baddeleyite (zirconia), complex of tantalum on the zirconium site and calcium on the zirconium site, charge 0, spin 1/2, about C1 symmetry, nucleus: Zr with 7 O at 2.07 to 2.22 Å, 2.22 Å from the atom with the most spin by hybrid DFT (HSE06) (remark: this charge is never the stable one; the isotropic part lacks core polarization) => axial ⁹¹Zr hyperfine coupling b (A∥ = a + 2b) 0.46 MHz
ordered Hf0.5Zr0.5O2 (space group #7), complex of nitrogen on the oxygen site and gallium on the hafnium site, polar orthorhombic phase, Hf and Zr in alternate (001) planes, charge +3, spin 1/2, on the O site with 1 Hf and 2 Zr at a mean 2.11 Å, about C1 symmetry, nucleus: Zr with 7 O at 2.03 to 2.36 Å, 3.31 Å from the atom with the most spin by r2SCAN on HSE06 geometries (remark: the isotropic part lacks core polarization; in a test radical the isotropic part was over 25% off the all-electron value) => axial ⁹¹Zr hyperfine coupling b (A∥ = a + 2b) -1.99 MHz